{"compound": "NH3(a) → NH2(a) + H(a) on the Mo(110) surface with a preadsorbed bromine density of 6.2 atoms/nm²", "system": "1.12 nm² cell", "method": "rev-vdW-DF2", "remark": "this method missed its lab check on clean surfaces' barriers; any barrier to entering the layer is left out", "energy of the activated complex relative to the reactant in the gas phase [eV]": -0.11}
{"compound": "N2H4* → NH2NH* + H* on Rh(111) already carrying 4.0 × 10¹⁴ NH/cm²", "system": "1.01 nm² cell", "method": "RPBE//rev-vdW-DF2", "remark": "any barrier to entering the layer is left out", "energy of the activated complex relative to the reactant in the gas phase [eV]": 0.67}
{"compound": "the reaction SiF(CH3)3* → Si(CH3)3* + F* on Ru(0001)", "method": "RPBE//rev-vdW-DF2", "remark": "a lower path, on which other bonds change too, may exist; only an estimate, as no saddle converged", "energy of the activated complex relative to the reactant in the gas phase [eV]": 2.04}
{"compound": "the reaction Ir(MeCp)(cod)* → Ir(cyclo[CCH2CH2CHCHCH2CH2CH])(MeCp)* + H* on Ir(111) precovered with 5.6 NH per nm²", "system": "1.61 nm² cell, cod: 1,5-cyclooctadiene", "method": "r2SCAN+rVV10//rev-vdW-DF2", "remark": "the same calculation in rev-vdW-DF2 missed its lab check on clean surfaces' barriers; the layer has a lower arrangement that the search missed; the search may have missed a lower arrangement of the layer; any barrier to entering the layer is left out", "energy of the activated complex relative to the reactant in the gas phase [eV]": -0.35}